DFT results

With r2SCAN, we obtain for the point defect Se_{i} in ZnSe (zinc monoselenide) (charge 0) (remark: such values missed their lab check, which had only other elements) an initial-state Se 3d binding-energy shift from the perfect crystal (mean over 2 atoms 4.2 Å from the defect's centre, the higher in value of 2 sorts there) of 0.11 eV, an initial-state Zn 2p binding-energy shift from the perfect crystal (mean over 2 atoms 4.6 Å from the defect's centre) of -0.01 eV and an initial-state Zn 2p binding-energy shift from the perfect crystal (mean over 2 atoms 4.7 Å from the defect's centre) of -0.01 eV.